First-principles data

[DFT-LDA] ordered Sc0.5Al0.5N (No. 123): computed bandgap energy = 0.5 eV
[HSE06@PBE] ordered W0.5Mo0.5O3 (No. 6), sheet, number of layers: 2: computed bandgap energy = 2.3 eV
[PBE0] Sc3GaN4 (Pm-3m): computed bandgap energy = 1.1 eV
[DFT (PBEsol)] YMn6Ge6 (No. 191): computed bandgap energy = 0.0 eV
[optB88-vdW] LaNiPt4 (No. 65): computed bandgap energy = 0.0 eV
[WC] NiAg3 (No. 221), (111) slab, 11.3-Å-thick slab: computed bandgap energy = 0.0 eV
[WC] ScLaBiAlO6 (No. 146): computed bandgap energy = 3.0 eV
[r2SCAN meta-GGA] AlN (F-43m), (110) surface, 12.4 Å film: computed bandgap energy = 3.3 eV; vs measured: bulk AlN (zincblende, F-43m): band gap 5.4 eV (indirect)